Simulation summary

Compound  Space group  Method  Remark  Result
CaNb2O4  Pbcm  DFT-r2SCAN  -  static dielectric constant κ 11.7
Al2TeS2  I41md, no. 109  r²SCAN+rVV10  without LO-TO splitting  highest phonon wavenumber at q = 0 (without LO–TO splitting) 483 cm⁻¹
ZrSnS3  Pnma, no. 62  DFT-r2SCAN  -  electronic part of the relative permittivity at the r²SCAN level 9.46
Sc2HfO5  Cmc21, no. 36  DFT-HSE06  -  κ_lat (a axis, 300 K, HSE06 BTE) 14.23 W/(m·K); HSE06 phonon thermal conductivity in the b direction at 300 K from Boltzmann transport theory 10.20 W/(m·K); component of the lattice thermal conductivity tensor along c at 300 K (DFT-HSE06, BTE) 13.68 W/(m·K); cutoff MFP giving half of the total lattice thermal conductivity at 300 K by the BTE with the HSE06 hybrid functional 102.5 nm; direction-averaged LTC in the isotopically pure limit at 300 K (phonon BTE at the HSE06 level) 12.73 W/(m·K); 4ph share of the total scattering rate of heat-carrying phonons at 300 K (HSE06 phonon BTE) 4.2 %
Na2UTeO7  Imma, no. 74  DFT-HSE06  -  calculated band gap 3.53 eV
LaTeF  P63/mmc, no. 194  r²SCAN, on the structure from r²SCAN  -  electronic contribution to the dielectric constant (r2SCAN) 7.10
Cu2In2SeS3  C2, no. 5  DFT-r2SCAN  -  lattice contribution to the thermal conductivity along a at 300 K (Boltzmann transport, r2SCAN functional) 7.51 W/(m·K); b-axis κl at T = 300 K obtained by solving the BTE with the r²SCAN functional 6.27 W/(m·K); c-axis phonon thermal conductivity κph at T = 300 K (Boltzmann transport equation, r²SCAN meta-GGA) 6.97 W/(m·K); mean free path above which phonons carry half of the heat at 300 K (Boltzmann transport, r²SCAN) 202.0 nm; average lattice thermal conductivity κL at 300 K without isotope scattering (Boltzmann transport equation, r2SCAN) 6.88 W/(m·K); relative weight of four-phonon processes in the scattering of heat-conducting phonons at 300 K (r2SCAN Boltzmann transport) 15.9 %
(210)-oriented ScPtP surface  Pnma, no. 62  DFT-r2SCAN  -  E_surf 0.98 J/m²